At the r²SCAN+SOC level, C4HfTi5 (space group P3m1) (under 12 GPa pressure) shows a density of states within about 0.2 eV of the Fermi level of 0.292 states/eV per atom.
At the HSE06 level, Mo5N3W (space group P3m1) (+2% isotropic strain within the (0001) plane) shows a density of states within about 0.2 eV of the Fermi level of 0.413 states/eV per atom, an energy relative to the unstrained cell of 18.36 meV/atom and a mean in-plane stress, positive in tension of 11.87 GPa.
At the PBEsol+SOC level, Se2Sn2TiZr (space group P4mm) shows a density of states within about 0.2 eV of the Fermi level of 0.422 states/eV per atom.
According to r²SCAN, CuAuSn (space group R-3m) has a density of states within about 0.2 eV of the Fermi level of 0.340 states/eV per atom.
At the r²SCAN level, BEuPd3 (space group Pm-3m) shows a density of states within about 0.2 eV of the Fermi level of 1.493 states/eV per atom, a spin polarisation near the Fermi level of 52.16 %, an elastic constant C11 of 178.8 GPa, an elastic constant C12 of 108.3 GPa, an elastic constant C44 of -9.64 GPa and a largest spin moment on one atom of 6.424 μB.
According to LAK, CoIn3Ni2 (space group P4/mmm) has a density of states within about 0.2 eV of the Fermi level of 0.387 states/eV per atom, a spin polarisation near the Fermi level of -19.93 % and a largest spin moment on one atom of 1.467 μB.
According to r²SCAN+rVV10, AgIn2Ni2 (space group P3m1) has a density of states within about 0.2 eV of the Fermi level of 0.553 states/eV per atom.
According to r²SCAN, SrTiH4 (space group R-3m) (at 2 GPa) has a density of states within about 0.2 eV of the Fermi level of 0.323 states/eV per atom.
According to r²SCAN, IrPd8 (space group I4/mmm) (cell parameters taken from IrFe8) (remark: doubtful: it relaxed to a cell whose proportions differ from the given one's by over 8%) has a density of states within about 0.2 eV of the Fermi level of 1.387 states/eV per atom.
At the GAM level, CrFeH (space group Pmma) ((100)-plane biaxial strain: +1.5%, cell clamped out of plane) shows a density of states within about 0.2 eV of the Fermi level of 0.866 states/eV per atom, an energy relative to the unstrained cell of 5.666 meV/atom and a mean in-plane stress, positive in tension of 8.798 GPa.
According to PBEsol, Ir2SiZr (space group Cmcm) (-1.5% isotropic strain within the (010) plane) has a density of states within about 0.2 eV of the Fermi level of 0.564 states/eV per atom, an energy relative to the unstrained cell of 10.41 meV/atom and a mean in-plane stress, positive in tension of -7.294 GPa.
According to HSEsol, Au3Sn (space group Fm-3m) has a density of states within about 0.2 eV of the Fermi level of 0.210 states/eV per atom and a mean Fermi velocity of 11.54 10⁵ m/s.
According to LDA, Pd5SiV (space group P4/mmm) has a density of states within about 0.2 eV of the Fermi level of 0.791 states/eV per atom, a spin polarisation near the Fermi level of 85.53 % and a largest spin moment on one atom of 1.292 μB.
According to r²SCAN, HfO (space group P-62m) has a density of states within about 0.2 eV of the Fermi level of 0.024 states/eV per atom.
According to PBEsol, CoFe7 (space group Pmmm) has a density of states within about 0.2 eV of the Fermi level of 0.842 states/eV per atom, a spin polarisation near the Fermi level of 30.02 %, a largest spin moment on one atom of 2.475 μB, a magnetocrystalline anisotropy (positive for an easy axis) of -0.001 meV/atom, a magnetocrystalline anisotropy per volume (positive for an easy axis) of -0.009 MJ/m³ and an orbital moment of the most magnetic element of 0.046 μB.
According to rev-vdW-DF2, Au4CaPt2 (space group I4/mmm) has a density of states within about 0.2 eV of the Fermi level of 0.411 states/eV per atom.
At the BEEF-vdW level, Ag2LaY3 (space group P4/mmm) (uniaxial strain ε = +2.4% along [110]) shows a density of states within about 0.2 eV of the Fermi level of 1.275 states/eV per atom, an energy relative to the unstrained cell of 2.884 meV/atom and a uniaxial stress, positive in tension of 1.361 GPa.
At the PBEsol level, MnO2Pt (space group R-3m) shows a density of states within about 0.2 eV of the Fermi level of 0.437 states/eV per atom, a spin polarisation near the Fermi level of -66.61 % and a largest spin moment on one atom of 1.966 μB.
According to rev-vdW-DF2, Zr6AlGaP (space group P-6) has a density of states within about 0.2 eV of the Fermi level of 0.983 states/eV per atom.
At the r²SCAN level, AsBa2N4V (space group P4mm) shows a density of states within about 0.2 eV of the Fermi level of 0.177 states/eV per atom.
According to PBEsol, GaInZr4 (space group C2/m) (remark: doubtful: the average over energy may be far from the value at the Fermi level itself, and can even change the other way) has a density of states within about 0.2 eV of the Fermi level of 0.763 states/eV per atom.
At the LDA level, Pt3S2Se2Te2 (space group P3m1) (uniaxial [11-20] strain of +3%, laterally clamped) (remark: doubtful: the k-mesh, or the interpolation on it, may be too coarse) shows a density of states within about 0.2 eV of the Fermi level of 0.277 states/eV per atom.
According to r²SCAN, CuNi5 (space group P-6m2) (-1.5% isotropic strain within the (0001) plane) has a density of states within about 0.2 eV of the Fermi level of 1.237 states/eV per atom, a spin polarisation near the Fermi level of -76.16 %, a largest spin moment on one atom of 0.767 μB, an orbital moment of the most magnetic element of 0.051 μB, an energy relative to the unstrained cell of 6.771 meV/atom and a mean in-plane stress, positive in tension of -6.861 GPa.
At the r²SCAN level, AlSr3 (space group P4/mmm) shows a density of states within about 0.2 eV of the Fermi level of 0.881 states/eV per atom, a mean Fermi velocity of 3.752 10⁵ m/s, a shear modulus (Hill average) of 11.51 GPa, a Young's modulus (Hill average) of 28.44 GPa, an elastic constant C11 of 36.20 GPa and an elastic constant C12 of 5.38 GPa.